[r2SCAN+rVV10] PaB12 (Fm-3m): G = 233 GPa, E = 533 GPa
[PBEsol] Ti₅CuSn₃ (P6₃/mcm): G = 77 GPa, E = 192 GPa
[r2SCAN] Pr₂Sn₃Bi (Cmmm): G = 32 GPa, E = 80 GPa
[r2SCAN+rVV10] ZnGaAsS (Pmm2): ρ_calc = 4.76 g/cc, atomisation energy per atom = 3.31 eV atom⁻¹